DFT results

Compound  Case  Method  Remark  Result
an O vacancy with added N near the interface of amorphous HfO2 on amorphous InGa3Zn2O8  0.2 Å into the amorphous HfO2 from interface 1  r²SCAN  one site in one model; one charge is only metastable; the glass itself may hold the carrier; includes a wider rearrangement of the stack; the same calculation in HSE06 missed its lab check  transition level above valence band of amorphous InGa3Zn2O8 (+3/+2) 2.03 eV; transition level above valence band of amorphous InGa3Zn2O8 (+2/-1) 2.05 eV
O-deficient site (V_O) with added N close to the a-Al2O3/a-InGa3Zn2O8 interface  0.8 Å into the a-InGa3Zn2O8 from interface 2  r²SCAN  one site in one model; the glass itself may hold the carrier; includes a wider rearrangement of the stack; the same calculation in HSE06 missed its lab check  transition level above valence band of amorphous InGa3Zn2O8 (+4/+3) 0.32 eV; transition level above valence band of amorphous InGa3Zn2O8 (+3/+1) 0.49 eV